HI* + Cl* → HCl* + I* over Mo(110) at an Cl precoverage of 8.9 per nm² (cell cross-section 1.12 nm^2) was studied in optB88-vdW//rev-vdW-DF2 (remark: the same calculation in rev-vdW-DF2 missed its lab check on clean surfaces' barriers; it binds differently on the clean surface), where its energy of the transition state less that on the clean surface, both relative to the gas equals 2.75 eV.

Within optB88-vdW//rev-vdW-DF2, the reaction Ru(C2H5)Cp(CO)2* + O* → Ru(C2H4)Cp(CO)2* + OH* on Ru(0001) precovered with 7.5 O per nm² (cell cross-section 1.59 nm^2) (remark: the same calculation in rev-vdW-DF2 missed its lab check on clean surfaces' barriers; the clean surface's cell may differ in width) is found to have an energy of the transition state less that on the clean surface, both relative to the gas of 1.57 eV.